Simulation summary

IrFeSrAs2 (I-4m2, tetragonal) by r2SCAN meta-GGA => resistivity times mean free path along worst axis 34.6 ×10⁻¹⁶ Ω m²
HfAgKSe2S (P2_1/m, monoclinic) by r2SCAN meta-GGA => r2SCAN gap without the coupling 1.22 eV
Re2MgSr4O12 (R-3m, rhombohedral) by r2SCAN meta-GGA => density 6.58 g/cm³
MnS2 (C2/m) by r2SCAN+rVV10 => mean spins with what they induce (Mn) 3 μB
MnMg3O4 (I4/mmm, tetragonal) by r2SCAN+U => net magnetic moment 0.00 μB/atom
NiTaTi (Fmmm, orthorhombic) by r2SCAN meta-GGA => permittivity at 633 nm (ε1) -7.5, permittivity at 633 nm (ε2) 28
Sc2Pt3In (P-3m1) by r2SCAN meta-GGA => width of hyperbolic range 0.00 eV, mean interband ε2 from 800 to 2500 nm 45
tin disulfide (Fd-3m, cubic) by r2SCAN shifted to the HSE06 gap => direct absorption at 589 nm 0.00 per μm, efficiency of an ideal solar cell 0.5 μm thick by direct absorption 6.9 %